Computed values

## Ta₅Si₃ (110) (I4/mcm)/RbErO₂ (101̄4) (R3̄m) interface
r2SCAN+rVV10 results
shortest interfacial contact distance: 2.05 Å
interfacial dipole shift: 4.19 eV

## TiO₂ (110) (P4₂/mnm)/ZrSiO₄ (100) (I4₁/amd) interface
r2SCAN+rVV10 results
work of separation: 0.744 J m-2
shortest interfacial contact distance: 2.11 Å
interfacial dipole shift: 0.395 eV

## IrO₂ (100) (P4₂/mnm)/CdSe (110) (F4̄3m) interface
r2SCAN+rVV10 results
remark: this method failed a lab check: work of separation
work of separation: 1.17 J m-2

## HfSiO₄ (I4₁/amd, #141)
DD-r2SCANH with spin-orbit coupling results
calculated energy band gap: 8.62 eV
experiment: HfSiO4 (amorphous): band gap = 6.0 eV

## RbCl (100) (Fm3̄m) on a SrH₂ (001) (Pnma) substrate, fit 2
r2SCAN+rVV10 with HSE06 band edges results
valence band offset (film relative to the substrate): -2.45 eV
conduction band offset (film relative to the substrate): -0.371 eV

## GeO₂ (101) (P4₂/mnm)/AlGaN₂ (010) (Pmc2₁) [wurtzite (10-10)] interface
r2SCAN+rVV10 results
work of separation: 0.867 J m-2
shortest interfacial contact distance: 1.97 Å
interfacial dipole shift: 0.813 eV

## MgTiO₃ (0001) (R3̄)/InP (111)A (F4̄3m) interface, fit 3
r2SCAN+rVV10 results
work of separation: 1.22 J m-2
shortest interfacial contact distance: 2.34 Å
interfacial dipole shift: -2.63 eV

## Fm-3m Al(100) on Pa-3 ZnSe2(100)
r2SCAN+rVV10 results
shortest interfacial contact distance: 2.43 Å
interfacial dipole shift: -0.881 eV

## AlN (101̄0) (P6₃mc) on a Si₃N₄ (112̄0) (P6₃/m) substrate
r2SCAN+rVV10 with HSE06 band edges results
valence band offset (film relative to the substrate): 0.485 eV
conduction band offset (film relative to the substrate): 0.339 eV

## Al (111) (Fm3̄m)/Ga₂O₃ (0001) (R3̄c) interface
r2SCAN+rVV10 results
remark: this method failed a lab check: work of separation
work of separation: 1.86 J m-2

## ScAl₃ (100) (Pm3̄m)/Lu (101̄0) (P6₃/mmc) interface
r2SCAN+rVV10 results
work of separation: 2.88 J m-2
shortest interfacial contact distance: 2.78 Å
interfacial contact potential: 0.706 eV

## β-berlinite (AlPO₄)
r2SCAN results
net magnetic moment μ: 0.00 μB per atom

## Al₀.₅₆₂₅Ga₀.₄₃₇₅P/Al₀.₃₇₅Ga₀.₆₂₅P heterostructure, strained to AlP (110)
HSE06+SOC results
conduction band offset (second layer relative to the first layer): 0.108 eV
valence band offset (first layer relative to the second layer): -0.116 eV
calculated energy gap of the first layer: 2.23 eV
calculated energy gap of the second layer: 2.23 eV

## Os (0001) deposited on TaN (110) (rock salt structure)
r2SCAN+rVV10 results
interface distance d_int: 2.14 Å

## MoSi₂ (001) (I4/mmm)/La₂O₃ (110) (Ia3̄) stack
r2SCAN+rVV10 with HSE06 band edges results
remark: this method failed a lab check: a barrier's change between two metals on one substrate
n-SBH: 1.79 eV
p-SBH: 3.12 eV

## CaNb₂O₄ (010) (Pbcm)/MoSe₂ (0001) (P6₃/mmc) interface
r2SCAN+rVV10 results
work of separation: 0.859 J m-2
shortest interfacial contact distance: 2.92 Å
interfacial dipole shift: -1.90 eV

## Ag (111) deposited on LaOCl (001) (matlockite type)
r2SCAN+rVV10 results
interface distance d_int: 2.96 Å

## InF₃ (0001) (R3̄c)/IrF₃ (0001) (R3̄c) interface
r2SCAN+rVV10 results
shortest interfacial contact distance: 2.01 Å

## Ca (111) (Fm3̄m)/C (111) (Fd3̄m) stack, fit 2
r2SCAN+rVV10 with HSE06 band edges results
remark: this method failed a lab check: a barrier's change between two metals on one substrate
n-SBH: 3.89 eV
p-SBH: 1.42 eV

## P212121 BeO2H2(011) on Fd-3m Si(100)
r2SCAN+rVV10 with HSE06 band edges results
valence band offset (film relative to the substrate): -4.29 eV
conduction band offset (film relative to the substrate): 2.20 eV

## LaRh₂ (100) (Fd3̄m)/Sr₃BiN (100) (Pm3̄m) interface, fit 2
r2SCAN+rVV10 results
shortest interfacial contact distance: 1.95 Å
interfacial dipole shift: 1.61 eV

## Co (111) (Fm3̄m)/SrIn₂P₂ (0001) (P6₃/mmc) interface
r2SCAN+rVV10 results
shortest interfacial contact distance: 2.75 Å
interfacial dipole shift: 0.713 eV

## LaInO (P4/nmm, #129)
HSE06 results
calculated energy band gap: 0.00 eV

## Cu₂CdIn₂Se₅ (C222₁, #20)
r2SCAN results
shear modulus: 21 GPa
E: 57 GPa

## monolayer GeS on Bi(0001)
r2SCAN+rVV10 results
work of separation without relaxation: 0.349 J m-2
vertical distance between the monolayer and the surface: 3.09 Å
work function Φ of the contact: 4.15 eV
vacuum level shift on adding the 2D layer: 0.166 eV

## Pm-3m YZn(110) on Fm-3m Ca(111), fit 2
r2SCAN+rVV10 results
work of separation: 1.54 J m-2
shortest interfacial contact distance: 3.14 Å
interfacial contact potential: 0.547 eV

## Li₂Se (110) (Fm3̄m) on a BaSnO₃ (110) (Pm3̄m) substrate
r2SCAN+rVV10 with HSE06 band edges results
valence band offset (film relative to the substrate): 2.64 eV
conduction band offset (film relative to the substrate): 3.73 eV

## Ir (110) (Fm3̄m)/BaAu₂O₄ (112) (I4₁/a) interface
r2SCAN+rVV10 results
shortest interfacial contact distance: 1.82 Å

## Mo (110) deposited on HfO₂ (1̄11) (baddeleyite structure)
r2SCAN+rVV10 results
remark: this method failed a lab check: a work of adhesion's change between two substrates
work of separation: 1.77 J m-2
work of adhesion (capped at twice the metal surface energy): 1.77 J m-2
equilibrium contact angle: 118 °

## SnF₄ (001) (I4/mmm)/CaS (100) (Fm3̄m) interface
r2SCAN+rVV10 results
work of separation: 0.584 J m-2
shortest interfacial contact distance: 2.34 Å
interfacial dipole shift: 1.96 eV

## Pt₂Te₃ (0001) (R3̄m)/Li₂ZrF₆ (101̄0) (P3̄1m) interface
r2SCAN+rVV10 results
remark: this method failed a lab check: work of separation
work of separation: 0.248 J m-2

## Au(111) on LiTaO3(11−20) (lithium niobate structure)
r2SCAN+rVV10 results
interface distance d_int: 2.24 Å